DFT results

rock-salt ytterbium(II) selenide (Fm-3m) by r²SCAN+rVV10 => net magnetization 0.00 μB per atom
Rb2BaHgF6 (P21) by r²SCAN => net magnetization 0.00 μB per atom
La3ThN4 (P4/mmm) by GGA-PBE => net magnetization 0.00 μB per atom
monoclinic Cu2CdI4 (C2/m) by optB86b-vdW => net magnetization 0.00 μB per atom
Ti2WC3 (C2/m) by r²SCAN => net magnetization 0.00 μB per atom
orthorhombic lead bromoiodide (Pnma) by r²SCAN+rVV10 => net magnetization 0.00 μB per atom
CaMgF4 (I41/a) by r²SCAN => net magnetization 0.00 μB per atom
tetragonal Ba2DyCu3O6 by r²SCAN (remark: 4f moments left out) => net magnetization 0.00 μB per atom
double perovskite Ca2MgTeO6 by r²SCAN => net magnetization 0.00 μB per atom
orthorhombic BaYGa2 (Pmmn) by GGA-PBE => net magnetization 0.00 μB per atom
cubic Li3Pd (Fm-3m) by r²SCAN => net magnetization 0.00 μB per atom
monoclinic dirubidium molybdate (P2_1/c) by r²SCAN => net magnetization 0.00 μB per atom